{"compound": "bare Ru(0001) versus methylated amorphous SiO2 (a model of SiOCH), with 2.8 Si-CH3 and 1.4 OH per nm²", "system": "initial uptake of RuO4 after the inhibitor acetylacetone (enol) (100 Pa; a full layer wherever it stays), P_prec = 10 Pa", "method": "transition-state theory on r2SCAN+rVV10 (no better than guessing on published processes)", "remark": "this method missed its lab check on sticking probabilities; first steps on ideal surfaces, not a film's selectivity; one patch of a glass that a learned potential made; the slab may have a lower form; this approach missed its lab check on selectivity; uptake on Ru(0001) may be too high; uptake on SiOCH may be too low", "log10 of the uptake rate on Ru(0001) over that on SiOCH (150 °C)": 13.2, "log10 of the uptake rate on Ru(0001) over that on SiOCH (250 °C)": 11.5, "log10 of the uptake rate on Ru(0001) over that on SiOCH (350 °C)": 10.2}